{"compound": "the gas-phase dissociative ionization e⁻ + PFBr2 → PFBr⁺ + Br + 2 e⁻", "method": "CCSD(T)//ωB97X-D3(BJ)", "remark": "not checked against measurements", "thermochemical threshold at 0 K [eV]": 11.29}
{"compound": "gas-phase dissociative ionization e⁻ + BMeBr2 → BBr2 + CH3⁺ + 2 e⁻", "method": "B2GP-PLYP-D3(BJ)//ωB97X-D3(BJ)", "remark": "not checked against measurements", "thermochemical threshold at 0 K [eV]": 14.16}
{"compound": "the gas-phase ion-pair formation e⁻ + AsH2I → AsHI⁺ + H⁻ + e⁻", "method": "B2GP-PLYP-D3(BJ)//ωB97X-D3(BJ)", "remark": "not checked against measurements", "thermochemical threshold at 0 K [eV]": 10.75}
{"compound": "gas-phase dissociative ionization e⁻ + GeHMe2 → GeHMe⁺ + CH3 + 2 e⁻", "method": "PBE0-D3(BJ)//ωB97X-D3(BJ)", "remark": "not checked against measurements", "thermochemical threshold at 0 K [eV]": 10.46}
{"compound": "gas-phase dissociative ionization e⁻ + GaF3(thf) → GaF3⁺ + THF + 2 e⁻", "system": "thf: tetrahydrofuran", "method": "B2GP-PLYP-D3(BJ)//ωB97X-D3(BJ)", "remark": "not checked against measurements", "thermochemical threshold at 0 K [eV]": 15.55}
{"compound": "the gas-phase dissociative ionization e⁻ + HfCl(OH) → HfCl⁺ + OH + 2 e⁻", "method": "CCSD(T)//ωB97X-D3(BJ)", "remark": "not checked against measurements; the spin-orbit correction may lower a closed shell slightly too much", "thermochemical threshold at 0 K [eV]": 12.89}
{"compound": "gas-phase OH⁺ formation via e⁻ + SnO(OH)₂ → SnO(OH) + OH⁺ + 2e⁻", "method": "B2GP-PLYP-D3(BJ)//ωB97X-D3(BJ)", "remark": "not checked against measurements", "thermochemical threshold at 0 K [eV]": 15.95}
{"compound": "gas-phase dissociative ionization e⁻ + toluene → CH2Ph⁺ + H + 2 e⁻", "method": "PBE0-D3(BJ)//ωB97X-D3(BJ)", "thermochemical threshold at 0 K [eV]": 10.94}
{"compound": "gas-phase DEA reaction Si(O)H₂ + e⁻ → Si(O)H⁻ + H", "method": "CCSD(T)//ωB97X-D3(BJ)", "remark": "not checked against measurements", "thermochemical threshold at 0 K [eV]": 1.50}
{"compound": "the gas-phase dissociative ionization e⁻ + In(OAc)2 → In(OAc)⁺ + OAc + 2 e⁻", "method": "r2SCAN-D4//ωB97X-D3(BJ)", "remark": "not checked against measurements", "thermochemical threshold at 0 K [eV]": 10.62}
{"compound": "gas-phase dissociative electron attachment e⁻ + CoMe2 → CoMe + CH3⁻", "method": "ωB97M-V//ωB97X-D3(BJ)", "remark": "not checked against measurements", "thermochemical threshold at 0 K [eV]": 2.04}
{"compound": "the gas-phase dissociative electron attachment e⁻ + InMe2(NHMe) → InMe2⁻ + NHMe", "method": "ωB97M-V//ωB97X-D3(BJ)", "remark": "not checked against measurements", "thermochemical threshold at 0 K [eV]": 1.72}
{"compound": "gas-phase DEA reaction SnCl₂I + e⁻ → SnCl₂⁻ + I", "method": "PBE0-D3(BJ)//ωB97X-D3(BJ)", "remark": "not checked against measurements", "thermochemical threshold at 0 K [eV]": -0.71}
{"compound": "the gas-phase dissociative electron attachment e⁻ + AlH(OH2) → Al(OH2) + H⁻", "method": "B2GP-PLYP-D3(BJ)//ωB97X-D3(BJ)", "remark": "not checked against measurements; a structure keeps a stray imaginary mode", "thermochemical threshold at 0 K [eV]": 2.50}
{"compound": "the gas-phase dissociative ionization e⁻ + As(vinyl) → As + C2H3⁺ + 2 e⁻", "method": "CCSD(T)//ωB97X-D3(BJ)", "remark": "not checked against measurements", "thermochemical threshold at 0 K [eV]": 11.35}
{"compound": "dissociative electron ionisation of an isolated RhI(CO)₂ molecule giving neutral Rh(CO)₂, I⁺ and 2 outgoing electrons", "method": "B2GP-PLYP-D3(BJ)//ωB97X-D3(BJ)", "remark": "not checked against measurements; includes a large, rough spin-orbit shift", "thermochemical threshold at 0 K [eV]": 12.95}
{"compound": "gas-phase dissociative ionization e⁻ + GaMe(iBu) → GaMe + iBu⁺ (rearranged) + 2 e⁻", "method": "CCSD(T)//ωB97X-D3(BJ)", "remark": "not checked against measurements", "thermochemical threshold at 0 K [eV]": 7.86}
{"compound": "the gas-phase ion-pair formation e⁻ + InHMe2 → InMe2⁺ + H⁻ + e⁻", "method": "r2SCAN-D4//ωB97X-D3(BJ)", "remark": "not checked against measurements", "thermochemical threshold at 0 K [eV]": 8.11}
{"compound": "gas-phase dissociative ionization e⁻ + ReO3(OMe) → ReO3 + OCH3⁺ (rearranged) + 2 e⁻", "method": "B2GP-PLYP-D3(BJ)//ωB97X-D3(BJ)", "remark": "not checked against measurements", "thermochemical threshold at 0 K [eV]": 11.56}
{"compound": "gas-phase DEA reaction MoF₆ + e⁻ → MoF₅⁻ + F", "method": "ωB97M-V//ωB97X-D3(BJ)", "remark": "not checked against measurements", "thermochemical threshold at 0 K [eV]": 0.19}
{"compound": "the gas-phase dissociative electron attachment e⁻ + PdCp → Pd + Cp⁻", "method": "r2SCAN-D4//ωB97X-D3(BJ)", "remark": "not checked against measurements; a structure keeps a stray imaginary mode", "thermochemical threshold at 0 K [eV]": 0.43}
{"compound": "dissociative electron attachment to gas-phase Zr(SiCl₃)Cl₃ producing ZrCl₃⁻ and SiCl₃", "method": "PBE0-D3(BJ)//ωB97X-D3(BJ)", "remark": "not checked against measurements; a ground state's spin is unsure", "thermochemical threshold at 0 K [eV]": 1.13}
{"compound": "dissociative electron ionisation of an isolated SiH₂I molecule into SiH₂⁺, atomic iodine and 2 outgoing electrons", "method": "PBE0-D3(BJ)//ωB97X-D3(BJ)", "remark": "not checked against measurements", "thermochemical threshold at 0 K [eV]": 11.47}
{"compound": "gas-phase dissociative ionization e⁻ + SnMe(OMe)3 → SnMe(OMe)2 + OCH3⁺ (rearranged) + 2 e⁻", "method": "PBE0-D3(BJ)//ωB97X-D3(BJ)", "remark": "not checked against measurements", "thermochemical threshold at 0 K [eV]": 10.42}
{"compound": "gas-phase dissociative electron attachment e⁻ + GeEt → Ge + C2H5⁻", "method": "r2SCAN-D4//ωB97X-D3(BJ)", "remark": "not checked against measurements; an atom's spin-orbit lowering may be too small", "thermochemical threshold at 0 K [eV]": 2.74}
{"compound": "the gas-phase ion-pair formation e⁻ + SnCl3(NCO) → SnCl2(NCO)⁺ + Cl⁻ + e⁻", "method": "ωB97M-V//ωB97X-D3(BJ)", "remark": "not checked against measurements", "thermochemical threshold at 0 K [eV]": 8.63}
{"compound": "electron-induced ion-pair dissociation of gaseous AuCl(PH₃) into PH₃⁺ and AuCl⁻", "method": "CCSD(T)//ωB97X-D3(BJ)", "remark": "not checked against measurements", "thermochemical threshold at 0 K [eV]": 10.06}
{"compound": "gas-phase dissociative ionization e⁻ + BCl2(dmp) → BCl(dmp) + Cl⁺ + 2 e⁻", "system": "dmp: 3-dimethylaminopropyl", "method": "r2SCAN-D4//ωB97X-D3(BJ)", "remark": "not checked against measurements", "thermochemical threshold at 0 K [eV]": 17.90}
{"compound": "gas-phase dissociative electron attachment e⁻ + GeCl2(OEt) → GeCl(OEt)⁻ + Cl", "method": "ωB97M-V//ωB97X-D3(BJ)", "remark": "not checked against measurements", "thermochemical threshold at 0 K [eV]": 1.02}
{"compound": "dissociative electron ionisation of an isolated C₂H molecule into CH⁺, atomic carbon and 2 outgoing electrons", "system": "parent molecule: ethynyl radical", "method": "ωB97M-V//ωB97X-D3(BJ)", "remark": "not checked against measurements", "thermochemical threshold at 0 K [eV]": 18.12}
{"compound": "the gas-phase ion-pair formation e⁻ + (SiH2O)3 → H5O3Si3⁺ (SMILES O1[SiH]O[SiH2]O[SiH2]1) + H⁻ + e⁻", "system": "parent molecule: cyclotrisiloxane", "method": "ωB97M-V//ωB97X-D3(BJ)", "remark": "not checked against measurements", "thermochemical threshold at 0 K [eV]": 9.90}
{"compound": "electron-attachment-induced cleavage of vapor-phase SiFClI into neutral SiFCl and the atomic iodine anion", "method": "r2SCAN-D4//ωB97X-D3(BJ)", "remark": "not checked against measurements", "thermochemical threshold at 0 K [eV]": -1.38}